According to rev-vdW-DF2, monoclinic In2Al2SSe3 [Pm, monoclinic] has a harmonic mean of the directional hole effective masses of 0.316 m_e, a Voigt–Reuss–Hill shear modulus of 16.19 GPa, a Hill-averaged Young's modulus of 40.59 GPa, a maximum phonon frequency at Γ (simulation cell) of 376.5 cm⁻¹ and an isotropic Poisson ratio (VRH) of 0.253. At the PET-OMat-S (machine-learned potential) level, the neutral Mo vacancy (V_Mo) in tetragonal NbW3Mo2 [P4/mmm, tetragonal] (24-site supercell, all Δμ = 0 relative to the elemental phases) shows a defect formation energy of 3.4 eV. According to HSE06, trigonal HfZr2TiN4 [P3m1, trigonal] has a density of states within about 0.4 eV of the Fermi energy of 0.214 states/eV per atom. At the MACE-MPA-0 (machine-learned potential) level, Sb replacing Ni (Sb_Ni) in tetragonal HfNi2Si2 [I4/mmm, tetragonal] (1 in every 10 substituted) shows a substitution energy of 3.8 eV. According to PBEsol, Sr replacing Cs (Sr_Cs) (next to 1 Bi, 4 Cs, 3 Rb and 3 Sb) in hexagonal Cs4Rb2SbBi [P-6m2, hexagonal] (1 in every 16 substituted) has a density of states within about 0.4 eV of the Fermi energy of 0.242 states/eV per atom. At the MACE-MPA-0 (machine-learned potential) level, tetragonal Ca6SnSiO2 [I4/mmm, tetragonal] shows an E_f of -1.6 eV/atom. According to PBEsol, a (101) slab of tetragonal La4YGa5 [P4/mmm, tetragonal] (thickness t = 10.8 Å) has a surface energy γ of 1.2 J/m². According to SevenNet-l3i5 (machine-learned potential), a (010) slab of orthorhombic TiCu2 [Cmcm, orthorhombic] (thickness t = 6.8 Å) has a surface energy γ of 1.4 J/m². At the r²SCAN+D3(BJ) level, a two-dimensional structure of monoclinic Mo2S2SeTe [Pm, monoclinic] (3-layer stack) shows a cleavage energy E_cl of 0.5 J/m². At the HSE06 level, a (010) slab of orthorhombic Hg2Zn3S2Te3 [Imm2, orthorhombic] (thickness t = 6.4 Å) shows a computed E_g of 1.2 eV. At the r²SCAN+rVV10 level, a two-dimensional structure of monoclinic TiMoSeTe3 [C2/m, monoclinic] (thickness 1 layer) shows an E_f of -0.5 eV/atom. At the HSE06+D3(BJ) level, monoclinic CuSe2Cl [P21/c, monoclinic] shows an effective mass of electrons of 0.80 m_e. According to r²SCAN+rVV10, C substituting for S (2-fold site) in stibnite Sb2S3 [Pnma] (1 in 24) has an a of 11.47 Å, a length of lattice vector b of 3.804 Å, a c of 11.22 Å, a ⟨d⟩ from the doped site to its 2 NNs of 2.173 Å and a ΔV_atom/V_atom of -0.877 %. At the TM level, a two-dimensional structure of TaMoS2Te2 shows a density of states within about 0.4 eV of the Fermi energy of 0.624 states/eV per atom. At the PET-MAD-S 1.6 (machine-learned potential) level, a (110) slab of tetragonal Ti5Rh4Pd [P4/mmm, tetragonal] (thickness t = 8.2 Å) shows a surface energy γ of 2.0 J/m². According to HISS, N replacing O (N_O) (next to 2 Cu and 2 Mg) in orthorhombic MgCu2O4 [Imma, orthorhombic] (dopant: N, 12.5%) has a total magnetization of the cell of 5.001 μB and a maximum atom-resolved spin moment of 1.166 μB. According to SevenNet-0 (machine-learned potential), DyAgSb2 [P4/nmm] has an E_f of -0.6 eV/atom. According to HSE06, the (100) surface of BaMgO2 [P4/nmm] (9.8 Å film) has an average nearest-neighbour interatomic distance of 2.158 Å, a vertical distance between the film's topmost and bottommost nuclei of 8.016 Å and a shortest interatomic distance d_min of 1.998 Å. According to HSE06, a (001) slab of tetragonal Pt8Sn [I4/mmm, tetragonal] (thickness t = 7.9 Å) has a density of states within about 0.2 eV of the Fermi energy of 0.575 states/eV per atom. At the PBEsol level, In substituting for Ge in Mg2Ge2PAs3 [C2] (1 in 8) shows a substitution energy of 0.6 eV. At the HSE12 level, a (11-20) slab of rhombohedral In3Al2N2P3 [R3m, rhombohedral] (thickness t = 3.8 Å) shows a computed direct band gap of 3.109 eV. According to r2SCAN, the (10-10) surface of ZrTa2 [P63/mmc] (9.6 Å film) has a WF of 3.8 eV. At the r²SCAN+D3(BJ) level, Br replacing Se (Br_Se) in tetragonal V2Se [P4/nmm, tetragonal] (1 in every 8 substituted) shows an a of 3.131 Å, a c of 9.574 Å, a ⟨d⟩ from the doped site to its 5 NNs of 2.616 Å and a ΔV_atom/V_atom of 1.142 %. At the PBEsol+SOC level, tetragonal ScMnGe [P4/nmm, tetragonal] shows a density of states within about 0.2 eV of the Fermi energy of 0.682 states/eV per atom, a maximum atom-resolved spin moment of 2.120 μB and a highest atom-resolved orbital moment m_L in absolute value of 0.015 μB. At the rVV10 level, Se replacing Br (Se_Br) in monoclinic HfCl2Br2 [P2/c, monoclinic] (1 in every 12 substituted) shows a substitution energy of 2.5 eV. At the PBEsol level, Pd replacing Co (Pd_Co) (next to 8 Co) in cubic Co3Ga [Fm-3m, cubic] (1 in every 24 substituted) shows a substitution energy of 0.3 eV. At the TM level, monoclinic Mn3Fe4 [C2/m, monoclinic] (remark: doubtful: it includes the strain energy of another functional's geometry) shows an E_f of 0.1 eV/atom. At the r2SCAN level, the (11-20) surface of Sc2PBi [R3m] (7.4 Å film) shows a WF of 3.9 eV. According to r2SCAN, a neutral Mg vacancy in Mg3Pd2Ag3 [P-62m] (24-atom cell) has a density of states within about 0.4 eV of the Fermi energy of 0.305 states/eV per atom. According to HISS, As replacing Se (As_Se) in monoclinic Ag2CdSiS3Se [Cm, monoclinic] (1 in every 4 substituted) (remark: doubtful) has a computed maximum gap around the Fermi energy of 1.276 eV. According to r²SCAN+D3(BJ), a (110) slab of tetragonal CdCN2 [I-42d, tetragonal] (thickness t = 10.3 Å) (remark: doubtful: it includes the strain energy of another functional's geometry) has a surface energy γ of 0.4 J/m². At the SevenNet-l3i5 (machine-learned potential) level, PdCo3SiGe3 [Cm] shows an E_f of -0.3 eV/atom.